Calculated properties

PET-MAD-S 1.6 (machine-learned potential) gives the (110) surface of FrAt (space group Pm-3m) (9.9 Å film) a surface energy of 0.16 J/m^2.
mBEEF predicts that the (101) surface of Mg2HfZn3 (space group P4/mmm) (12.0 Å film) has a D(E) averaged from about 0.2 eV below to about 0.2 eV above EF of 0.498 states/eV per atom.
SG4 gives a neutral Ti antisite on the Hf site in HfZrTi₃N₅ (space group I4mm) (50 atoms/cell) a D(E) averaged from about 0.4 eV below to about 0.4 eV above EF of 0.422 states/eV per atom.
DFT-r2SCAN predicts that Sr₃Al₃Ge₂NbO₁₄ (space group P321) has a calculated energy gap of 4.42 eV.
vdW-DF-cx predicts that Sn substituting for P in BSi2P (space group I-42d) (1 in 16) has a calculated ε(lowest unoccupied) − ε(highest occupied) of 0.000 eV.
DFT-PBEsol gives a neutral Y antisite on the Co site in YTaCo₄B₄ (space group P4/mmm) (40 atoms/cell) a D(E) averaged from about 0.4 eV below to about 0.4 eV above EF of 0.595 states/eV per atom.
MACE-MPA-0 (machine-learned potential) predicts that L12 AgCu₃ (space group Pm-3m) has a longitudinal sound speed in the polycrystalline material of 4.364 km/s, a polycrystalline transverse sound velocity of 2.152 km/s and a Debye temperature ΘD from the average sound velocity of 301.6 K.
LAK gives an As substitutional on Si in hexagonal YSi₂ (x_As = 6.25%) a D(E) averaged from about 0.4 eV below to about 0.4 eV above EF of 0.474 states/eV per atom.
r2SCAN+rVV10 predicts that a neutral Sb vacancy in LaPt5Sb (space group P-1) (42-atom cell, from the pure elements) (remark: doubtful: it includes the strain energy of another functional's geometry) has a formation energy of 3.24 eV.
MACE-MPA-0 (machine-learned potential) gives a Sn substitutional on Ge (site 1 of 2) in La₈Ge₅Te (space group I-4) (1-in-10 replacement) a substitution energy E_sub of 0.22 eV.
revTPSS predicts that Au₄In₃Sn₃ (space group P3m1) has a D(E) averaged from about 0.4 eV below to about 0.4 eV above EF of 0.336 states/eV per atom.
DFT-PBEsol gives a neutral P monovacancy in Nb₄ZnC₂P (space group P-6m2) (32 atoms/cell) a D(E) averaged from about 0.4 eV below to about 0.4 eV above EF of 0.387 states/eV per atom.